First-principles data

Y6WO12 in R-3, N_O center, Wyckoff site 18f, x = 0.04, y = 0.18, z = 0.89, optimal growth conditions for forming this defect by r2SCAN with HSE06 band edges → formation energy with Fermi level in mid gap 1.76 eV
Ba2YTaO6 in I4/m, interstitial H, in the growth that favours it most by r2SCAN with HSE06 band edges → formation energy with Fermi level in mid gap 0.84 eV
BaAg2O2 in I41/amd, K_Ba center, host decomposition products as atomic reservoirs by r2SCAN with HSE06 band edges → formation energy with Fermi level in mid gap -0.45 eV
V2O3(SeO3)2 in P21/c, Mn_V center, crystallographic site 4e at (0.04, 0.17, 0.43), synthesis conditions most favoring the defect by r2SCAN+rVV10 with HSE06 band edges (remark: further charges may be stable) → formation energy with Fermi level in mid gap 2.01 eV